Ge2 K1 Li1 S6 Y2 (P2<sub>1</sub>/m, No. 11) | DFT-PBEsol | theoretical direct band gap: 1.03 eV
Ag1 Mg5(0001) surface (P-6m2, No. 187) | RPBE | E<sub>ads</sub>(Cl) from RPBE: -1.56 eV | RPBE E<sub>ad</sub>(OH): -1.28 eV | RPBE-calculated ΔE<sub>ads</sub>(Cl) − ΔE<sub>ads</sub>(OH): -0.28 eV
Ga1 H3 Se1 Si4 (P2<sub>1</sub>/m, No. 11) | DFT (r2SCAN) | ΔE<sub>f</sub>: -0.1 eV/atom
O3 Pd1 Ti1 (R-3, No. 148) | r2SCAN+U | G: 67 GPa | Young modulus: 180 GPa
Pt2BiSb (Pmma) | r2SCAN+rVV10 | atomic volume: 22 A^3/atom
Tl6Cd2Br3Cl7 (Cm) | G0W0 with spin-orbit coupling | theoretical bandgap energy: 4.2 eV
Hf4GaPb2N2 (P63/mmc) | DFT (r2SCAN) | net magnetic moment μ: 0.0 μB per atom
Mo2 O7 Y2 (I4<sub>1</sub>/a, No. 88) | r2SCAN+U+rVV10 | net magnetic moment μ: 0.4 μB per atom